DFT results

We ran r2SCAN+rVV10 on a WSSe homobilayer with atomic sequence S-W-Se-Se-W-S from the bottom, on the sliding pathway from AbA BcB to AbA CaC (in-plane lattice strained -4% along both axes, site letters run upward, cations lowercase and anions uppercase) (remark: not checked against measurements) and found that its energy of a shear domain wall (Frenkel-Kontorova model) is 0.939 eV/nm, its energy of a tensile domain wall (Frenkel-Kontorova model) is 1.480 eV/nm and its width of a tensile domain wall (Frenkel-Kontorova model) is 8.84 nm.
We ran r2SCAN+rVV10 on Au adatom on freestanding 1H-MoS2 (monolayer, ε = 4% biaxial tension) with one S vacancy on each side, nearest to each other (adatom binding site, substrate supercell of 79 atoms) and found that its highest filled level relative to the vacuum (on the atom's side) is -5.51 eV and its lowest empty level relative to the vacuum (on the atom's side) is -4.99 eV.